{"compound": "orthorhombic barium sulphate", "space_group": "#62", "system": "(001) facet, 10.7 Å slab", "method": "HSE", "calculated minimum direct energy gap [eV]": 6.796}
{"compound": "triclinic La₆As₂P₃Se", "space_group": "#2", "method": "HISS", "mean density of states in a window of roughly ±0.4 eV centred on E_F [states/eV per atom]": 0.180}
{"compound": "tetragonal Mg₃Si₂", "space_group": "#127", "method": "HSEsol", "mean density of states in a window of roughly ±0.4 eV centred on E_F [states/eV per atom]": 0.246}
{"compound": "trigonal GaInNi₄Zr₂", "space_group": "#164", "system": "(10-10) facet, 10.8 Å slab", "method": "r²SCAN", "E_surf [J m-2]": 2.24}
{"compound": "tetragonal LaCa₆Te₈", "space_group": "#139", "system": "neutral missing calcium atom, vs. pure elements, 30 atoms/cell", "method": "HSE", "remark": "doubtful: it includes the strain energy of another functional's geometry", "formation energy [eV]": 6.34}
{"compound": "MnCo3Ni3", "space_group": "P63/m", "method": "r²SCAN", "volumetric mass density [g/cc]": 8.829, "mean NN distance [angstrom]": 2.441, "lattice parameter a [angstrom]": 6.606, "unit cell dimension c [angstrom]": 4.060, "mean Mn–neighbor distance (12 nearest neighbors) [angstrom]": 2.510}
{"compound": "trigonal Cu₄Pd₇Ti", "space_group": "#164", "system": "(10-10) facet, 7.4 Å slab", "method": "LDA", "calculated bandgap [eV]": 0.00}
{"compound": "rhombohedral silver indium diselenide", "space_group": "#166", "system": "mercury substituting for silver, 1 out of 7", "method": "r²SCAN", "mean density of states in a window of roughly ±0.4 eV centred on E_F [states/eV per atom]": 0.248}
{"compound": "monoclinic ordered SnS₀.₅Se₁.₅", "space_group": "#10", "system": "ultrathin sheet, 1L", "method": "r²SCAN+D3(BJ)", "remark": "doubtful", "electron affinity (EA) [eV]": 5.30}
{"compound": "Zr2V3Cr", "space_group": "R-3m", "method": "vdW-DF2", "mean density of states in a window of roughly ±0.4 eV centred on E_F [states/eV per atom]": 1.380}
{"compound": "orthorhombic InScY₂N₄", "space_group": "#25", "system": "carbon substituting for nitrogen (next to 3 In, 2 Sc and 1 Y), 1 out of 16", "method": "r²SCAN+SOC", "remark": "doubtful: it includes the strain energy of another functional's geometry", "substitution energy [eV]": 3.43}
{"compound": "tetragonal AgCuMgI₄", "space_group": "#82", "method": "GGA-PBEsol", "conduction-band effective mass [m₀]": 0.22}